Calculated properties

ordered CdSe0.5Te0.5 [P3m1, no. 156]; DFT-PBEsol; total energy with respect to the Pmc21 structure: 6.56 meV/atom
CuAu-ordered GaAlAs2 [P-4m2]; DFT-PBE (remark: doubtful: it includes the strain energy of another functional's geometry); total energy with respect to the Pmc21 structure: -9.20 meV/atom